First-principles data

Ti2GeSi3 in C2, (100) surface, 8.4 Å film by PBE (remark: doubtful: it includes the strain energy of another functional's geometry) => surface energy σ 1.70 J m-2
(0001)-oriented TiGe surface in #194, 12.7 Å film by LDA => surface energy σ 1.55 J m-2
(0 0 1)-oriented Cu2Co3 surface in #71, 19.0 Å film by vdW-DF-cx (remark: doubtful: it includes the strain energy of another functional's geometry) => surface energy σ 2.57 J m-2
Mn2CoNiP2 in P21/m, (010) surface, 3.4 Å film by PET-OMat-S (machine-learned potential) => surface energy σ 1.86 J m-2
PdNi3 in Pmmn, (100) surface, 6.2 Å film by MEAM (force field) => surface energy σ 1.49 J m-2
(10-10)-oriented MoNiP2 surface in #194, 5.8 Å film by PBE => surface energy σ 1.64 J m-2
(1 0 0)-oriented CuSe2 surface in #58, 10.0 Å film by r2SCAN+rVV10 (remark: doubtful: it includes the strain energy of another functional's geometry) => surface energy σ 0.65 J m-2
(0 0 1)-oriented delta′-Ti2N surface, 4.4 Å film by PET-MAD-S 1.6 (machine-learned potential) => surface energy σ 1.92 J m-2
(11-20)-oriented MgGaAlO4 surface in #160, 4.7 Å film by CHGNet 0.3.0 (machine-learned potential) => surface energy σ 0.62 J m-2
FeB-type TiSi in Pnma, (001) surface, 10.0 Å film by PBEsol (remark: doubtful: it includes the strain energy of another functional's geometry) => surface energy σ 2.70 J m-2
(1 1 1)-oriented fluorite-type CuAl2 surface in #225, 16.5 Å film by LDA (remark: doubtful: it includes the strain energy of another functional's geometry) => surface energy σ 1.43 J m-2
CaLi2 in I4/mmm, (100) surface, 13.3 Å film by PBE (remark: doubtful: it includes the strain energy of another functional's geometry) => surface energy σ 0.50 J m-2